Computed values

Crystal; Symmetry; System; Theory; Semilocal ionisation potential IP = E_vac − EV [eV]; Electron affinity χ from a semilocal functional [eV]
SnMoO5; P-1; (100) surface; r2SCAN; 8.21; 5.62
AgGaSnS4 (100); I-4; -; r2SCAN+rVV10; 6.64; 4.72
GaTi2VO8 (100); Cmcm; -; r2SCAN+rVV10; 7.63; 5.80
RbTlO2 (11-20); P63/mmc; -; r2SCAN+rVV10; 4.29; 2.95